Simulation summary

We ran LAK on WCu (space group Pm-3m, No. 221) and found that its volume is 14.0 Å³/atom. When Ti4W3IrSi8 (space group Pm) (+3% uniaxial strain along [010]) is calculated with r²SCAN, the volume is 14.4 Å³/atom.